single adatom of Fe at a step of type A (square microfacet) on Ni(111) | transition-state theory on RPBE (remark: the same calculation in r2SCAN+rVV10 missed its lab check on barriers; the prefactor is assumed, and may be tenfold off) | Γex per path for step descent at 25 °C: 9.8e+06 s⁻¹ | Γex per path for step descent at 100 °C: 1.2e+08 s⁻¹ | Γex per path for step descent at 250 °C: 2e+09 s⁻¹ | Γex per path for step descent at 400 °C: 9.9e+09 s⁻¹
bare TiO2(110) in the rutile structure, ordered monolayer of the thiol C12H23F3S (R-SH → RS* + H*, R = 12,12,12-trifluorododecyl, H* on a surface anion) | BEEF-vdW on rev-vdW-DF2 geometries (remark: not checked against measurements; sensitive to the slab's thickness; a small difference, which magnifies errors) | differential reaction energy per molecule from 2.61 to 3.49 molecules/nm² (negative = favorable): -0.2 eV
bare monoclinic-phase HfO2 (-111) substrate, Si atom (in Cl3Si; bonded to 3 Cl, and to Hf of the surface) of the adsorbed product of the step SiCl3* → SiCl2* + Cl* (earlier: Si2Cl6 dissociates at its bond to SiCl3; SiCl3 = trichlorosilyl), at a coverage of 0.76/nm² | HSE06 ΔSCF on r2SCAN+rVV10 geometries (remark: its lab check passed, but had no case like this; the product may have lower forms) | EB(Si 2p3/2) (adsorbate-free surface E_vac = 0, calibrated to one experimental line): 106.97 eV
Na/Y co-substituted wurtzite ZnO with cation-site fractions of 16.7% Na and 16.7% Y, 0 GPa, Zn32Na8Y8O48 quasirandom supercell, single configuration, one polar domain | LDA (remark: not checked against measurements) | elastic modulus C11: 132 GPa | elastic modulus C12: 86 GPa | elastic modulus C13: 74 GPa | elastic modulus C33: 140 GPa | elastic modulus C44: 31 GPa
rhombohedral perovskite lanthanum aluminum oxide, nearest-neighbor Sr_La–Sr_La pair, charge 0, atom: Sr with 12 O at 2.37 to 3.07 Å, part of the defect | r2SCAN ΔSCF (remark: such values missed their lab check, which had only other elements) | Sr 3d core-level binding energy shift relative to substitutional Sr on the La site in charge state -1: -0.14 eV | initial-state contribution to the Sr 3d core-level shift relative to substitutional Sr on the La site in charge state -1: -0.16 eV | final-state screening term in ΔEB(Sr 3d) relative to Sr_La(q = -1): 0.02 eV
gallium(III) nitride, nearest-neighbor v_Ga–Cd_Ga pair, net spin moment: 2 μB for charge -2, 1 μB for charge -3 | HISS (remark: the pair isn't bound at some charges; such values missed their lab check) | full width at half maximum of the emission band at 0 K for electron capture at charge -2: 0.45 eV | photoluminescence linewidth at 0 K for recombination of a valence-band hole with the defect in charge state -3: 0.43 eV
amorphous In-Ga-Zn oxide (In:Ga:Zn = 1:1:4), O atom (of a hydroxyl; neighbours Ga at 1.87 Å (which has 4 O), Ga at 1.94 Å (5 O); H at 0.990 Å; 0.99 Å from the defect) at interstitial H (charge +1; as a hydroxyl; nearest metals Zn at 2.3 Å, Ga at 2.4 Å, Zn at 2.5 Å, Ga at 2.6 Å and Zn at 3.1 Å), 1 eV broadening, energy scale calibrated to ZnO's measured peak | r2SCAN with half a core hole (remark: not checked against measurements; a learned potential made the glass; includes a lasting rearrangement of the glass) | cross section at the 1st of 2 maxima in the O K-edge NEXAFS spectrum: 0.82 Mb | oxygen K-edge photoabsorption cross section at peak 2 of 2: 1.53 Mb
amorphous InZnO_x (In/Zn = 2/1), O atom (bonded to 3 In and 1 Zn at 2.04 to 2.21 Å), no defects, quench #5 | r2SCAN with semicore states (remark: such values missed their lab check; a learned potential made the glass) | C_Q (e²qQ/h) of ¹⁷O: 1.26 MHz
tetragonal perovskite barium titanium oxide, Rh_Ba center | r2SCAN with HSE06 band edges (remark: the perfect host is probably unstable at 0 K; a further charge may be stable) | most positive stable charge state: 3 e | lowest stable net charge: -1 e
freestanding (001)-oriented Hf0.5Zr0.5O2 thin film 6 cation layers thick, cut from the ferroelectric orthorhombic Pca2_1 phase, slab with 2 NH3 taken up per side in a 26 Å² cell, c as the polar axis, Hf planes alternating with Zr planes, positive/negative faces defined as cut | LDA on r2SCAN+rVV10 geometries (remark: not checked against measurements; the film left that phase as it relaxed, and what it became depends on the search) | slab energy in excess of the bulk crystal and free NH3 at 0 K, divided by the total area of both surfaces: -0.018 J m-2 | E_form from bulk monoclinic P21/c and free molecular NH3 at 0 K: 39.0 meV per cation
hydroxylated α-cristobalite SiO2(101) (single silanols, 4.9 OH/nm²), band of the bend of CH bonded to two C and Ir (mixed with the skeletal bend at CH bonded to two C and Ir; the 2nd highest in wavenumber of 5 such; one mode per cell) at the reacting site after the step O-H* + Ir(MeCp)(chd) → O-Ir(chd)* + MeCpH (chd = 1,3-cyclohexadiene), 1.6 nm² supercell | PBEsol (remark: not checked against measurements; the product may have lower forms; rough, from few k-points) | IR band intensity per simulation cell (sum over both field directions parallel to the surface): 14 km/mol
HfO2/SiO2 on (001) Si0.75Ge0.25 coherently strained to silicon, Si atom (bonded to 1 H at 1.49 Å, 2 Si at 2.35 Å and 1 Ge at 2.40 Å; bonded to the added H; 1.5 Å into the Si0.75Ge0.25 from the Si0.75Ge0.25/SiO2 interface at the channel's upper face) at a Si vacancy with added H (charge -1; 2.6 Å into the Si0.75Ge0.25 from the Si0.75Ge0.25/SiO2 interface at the channel's upper face) in a stack | r2SCAN ΔSCF on HSE06 geometries (remark: atoms' shifts narrowly missed their lab check; one small model of the interface; the alloy is an ordered stand-in; the frozen core made Si's shifts 12% too large in test molecules) | Si 2p core-level shift (CLS) from the mean binding energy inside the Si0.75Ge0.25 in the absence of the defect: -0.36 eV
one nitrogen atom introduced into the amorphous Ti35Si22N43 structure, in one cell, at the most stable site, with nearby atoms Si 1.73, Ti 2.03, Ti 2.06, Ti 2.28, Ti 2.31 Å away | r2SCAN (remark: a learned potential made the glass) | Bader charge on N: -1.94 e | approximate partial volume of N: 5.4 Å³ | largest displacement of any host atom (here Si): 0.83 Å
substitutionally Tl-doped Σ9 (221)[1-10] symmetric tilt boundary in fcc Au, 76-site bicrystal (narrowest width 5.8 Å, GBs 13 Å apart) with one Tl per 0.51 nm² of GB, stretched normal to the GB plane at 0 K with the lateral cell vectors frozen | r2SCAN (remark: not checked against measurements; the boundary with Tl gave way in part first, so it may depend much on the loading steps) | change in peak tensile stress relative to the pristine grain boundary: -15.0 %
clean germanium (111) surface with a 2×2 array of adatoms, reaction Si3H8(g) → Si3H7* + H* (dissociative adsorption; Si3H7 goes to the Ge rest atom and H to the Ge adatom) at an adatom and the nearest rest atom (bare Ge and bare Ge), surface cell area 1.66 nm² | rev-vdW-DF2//r2SCAN+rVV10 (remark: not checked against measurements) | adsorption energy of the reactant before it reacts (negative values mean binding): -0.46 eV | reaction energy with the separated reactants as the zero of energy, to the product: -0.88 eV
interstitial molecular O2 in amorphous In-Ga-Zn-O with In:Ga:Zn of 1:3:6, averaged over sites bordering voids | HSE06 + transition-state theory with r2SCAN prefactors (remark: a learned potential made the glass; not checked against measurements; only 4 of 8 sites gave a value; it may sooner change its charge at most sites; a lower hop is often missed; one hop doesn't show how mobile it is) | decimal logarithm of the lowest-barrier O2 hopping rate per second at 100 °C, charge 0: -14.9 | decimal logarithm of the lowest-barrier O2 hopping rate per second at 250 °C, charge 0: -7.4 | decimal logarithm of the lowest-barrier O2 hopping rate per second at 400 °C, charge 0: -3.2